Compound & Space group & System & Functional & Closest germanium–fluorine distance, charge state -3 [Å] & Displacement of Ge from the lattice site in charge state -3 [Å] & Closest germanium–fluorine distance, charge state -4 [Å] & Displacement of Ge from the lattice site in charge state -4 [Å] \\
\hline
CaF2 & Fm-3m & Ge on Ca's site & HSE06 & 2.28 & 1.06 & 2.37 & 1.14 \\